Computed values

[LAK on r2SCAN geometries] amorphous InGaZnO4 of low density (4.75 g/cm³), O atom (bonded to 3 In at 2.07 to 2.14 Å), defect-free, quenched sample 2 (remark: such values missed their lab check; a learned potential made the glass; the sign means little, as η is near 1): ¹⁷O quadrupole coupling constant (C_Q) = -3.35 MHz